DFT-PBE gives the (100) orthorhombic MgZnHgTe<sub>3</sub> surface (Imm2) (8.9 Å thick) an ionization potential of 5.19 eV.

DFT-PBE predicts that the (001) MgO surface (8.4 Å thick) has an ionization potential of 5.23 eV. In the lab, MgO (Fm-3m) shows an ionisation energy of 6.7 eV (MIES).

DFT-PBE predicts that the (10-10) rhombohedral ScAlN<sub>2</sub> surface (R-3m) (5.3 Å thick) has an ionization potential of 4.48 eV.

r²SCAN+D3(BJ) gives a nanosheet of monoclinic WSSe (Cm) (2-layer-thick film) (remark: doubtful) an ionization potential of 5.27 eV.

DFT-PBEsol gives the (11-20) rhombohedral SnGeSeTe surface (R3m) (8.4 Å thick) an ionization potential of 4.67 eV.

PBE0@PBE gives a (110)-oriented film of Cd<sub>2</sub>As<sub>2</sub>O<sub>7</sub> (approx. thickness 11 Å, Se instead of the outermost O) an ionization potential of 7.50 eV.

DFT-PBEsol predicts that the (111) cubic CaF<sub>2</sub> surface (Fm-3m) (6.3 Å thick) has an ionization potential of 8.06 eV. Experiment gives CaF2 (Fm-3m) an ionisation energy of 11.96 eV (printed as work function, Fermi energy plus half the gap).

DFT-PBE predicts that the (11-20) surface of GaBP2 (R3m) (7.0 Å film) has an ionization potential of 5.28 eV.

DFT (LDA) gives a nanosheet of hexagonal InGaSe<sub>2</sub> (P6<sub>3</sub>mc) (1-layer) (remark: doubtful) an ionization potential of 6.27 eV.

DFT-PBE predicts that the (010) monoclinic HfZrO<sub>4</sub> surface (Pc) (5.1 Å thick) has an ionization potential of 7.19 eV.

DFT-r2SCAN gives the (110) surface of ZrGeTe4 (Cmc21) (11.5 Å film) an ionization potential of 4.88 eV.

revPBE+D3(BJ) gives a sheet of Ge4H (with F for the outermost H) an ionization potential of 7.14 eV.

DFT-PBE gives a sheet of SnPtS4 an ionization potential of 6.04 eV.

DFT-PBEsol predicts that the (10-10) AlN surface (8.1 Å thick) has an ionization potential of 5.70 eV. Experiment gives AlN (P63mc) an ionisation energy of 9.5 eV (air-exposed epitaxial film, unchanged after sputter and anneal, synchrotron ARUPS).

DFT-PBEsol gives the (11-20) rhombohedral SbBN<sub>2</sub> surface (R3m) (5.8 Å thick) (remark: doubtful: the cells may differ in a second way, such as a distortion that only some of them made, so their differences needn't come from the stated change) an ionization potential of 4.79 eV.

DFT (LDA) predicts that a nanosheet of monoclinic InSe (C2/m) (3-layer-thick film) has an ionization potential of 5.70 eV.